Simulation summary

Crystal; Symmetry; System; Theory; Remark; Result
orthorhombic Sn2GeSi; Pmm2, orthorhombic; -; SevenNet-0 (machine-learned potential); doubtful: it relaxed to a cell whose proportions differ from the given one's by over 8%; V/N 28.3 Å³ per atom
orthorhombic NbW2Mo3; Cmm2, orthorhombic; ε_biax = -1.5% in the (010) plane; r²SCAN; -; "electronic density of states near the Fermi level (within about 0.2 eV) 0.455 states/eV per atom; strain energy E_s 11.55 meV per atom; average in-plane stress (tensile positive) -7.708 GPa"